DFT results

| Compound | Space group | Case | Theory | Result |
|---|---|---|---|---|
| Sr2SnO4 | P42/ncm | Si substituting for Sn, 1 in 4 | HSE06 | lattice parameter a 5.552 Å; c-axis lattice parameter 12.70 Å; average distance from the dopant site to its 6 nearest neighbors 1.832 Å; lattice volume change on a per-atom basis -5.747 % |
| Ga3N2As | P3m1, no. 156 | - | r2SCAN | lattice parameter a 3.438 Å; c-axis lattice parameter 17.19 Å |